DFT results

Q: What does revTPSS give for Au₇PdCu in P312, trigonal (remark: doubtful: it includes the strain energy of another functional's geometry)?
A: The enthalpy of formation is -0.02 eV atom⁻¹.

Q: What does DFT-PBEsol give for Ti4CoPd in P4/mmm?
A: The enthalpy of formation is -0.38 eV atom⁻¹.

Task: estimate the MACE-MPA-0+D3(BJ) (machine-learned potential) result for K₂SiAs₂ in Ibam, orthorhombic.
Answer: enthalpy of formation -0.47 eV atom⁻¹

Task: estimate the vdW-DF3-opt2 result for HfZnLi₂S₄ in P-42m, tetragonal.
Answer: enthalpy of formation -1.35 eV atom⁻¹

Experimentally, PH4I (P4/nmm) has a formation enthalpy of -16.7 kcal/mol (298 K).
Q: What does r²SCAN+D4 give for PH₄I in P4/nmm, tetragonal (remark: doubtful: it includes the strain energy of another functional's geometry)?
A: The enthalpy of formation is -0.21 eV atom⁻¹.

Task: estimate the PBEsol+D3(BJ) result for LaSbP₂ in Cm, monoclinic (remark: doubtful: it includes the strain energy of another functional's geometry).
Answer: enthalpy of formation -0.74 eV atom⁻¹

Q: What does DFT-PBEsol give for Pt₅Ti₅Ge₃Si₂ in R3m, rhombohedral?
A: The enthalpy of formation is -0.93 eV atom⁻¹.

Task: estimate the optB86b-vdW result for LaHfAs2 in R-3m (remark: doubtful: it includes the strain energy of another functional's geometry).
Answer: enthalpy of formation -1.30 eV atom⁻¹

Task: estimate the r²SCAN+D3(BJ) result for GaInB₂As₃Sb in P1, triclinic (remark: doubtful: it includes the strain energy of another functional's geometry).
Answer: enthalpy of formation 0.06 eV atom⁻¹

Task: estimate the TM result for SnPd₇P₂Te₂ in I4/mmm, tetragonal (remark: doubtful: it includes the strain energy of another functional's geometry).
Answer: enthalpy of formation -0.43 eV atom⁻¹

Q: What does DFT-r2SCAN give for HgBeS₂ in R3m, rhombohedral?
A: The enthalpy of formation is -0.59 eV atom⁻¹.

Q: What does r²SCAN+D3(BJ) give for GaAlSe3 in C2/m?
A: The enthalpy of formation is -0.74 eV atom⁻¹.

Q: What does DFT-r2SCAN give for WRbCl₆ in R-3m, rhombohedral?
A: The enthalpy of formation is -1.36 eV atom⁻¹.

Q: What does r²SCAN+SOC give for NbHf₃CN₂ in Imm2, orthorhombic (remark: doubtful: it includes the strain energy of another functional's geometry)?
A: The enthalpy of formation is -1.27 eV atom⁻¹.

Q: What does DFT-HSE06 give for Y₃AsP₂O₁₂ in C222, orthorhombic?
A: The enthalpy of formation is -2.83 eV atom⁻¹.

Task: estimate the DFT-PBEsol result for FeLa₂Ge₄ in Amm2, orthorhombic.
Answer: enthalpy of formation -0.65 eV atom⁻¹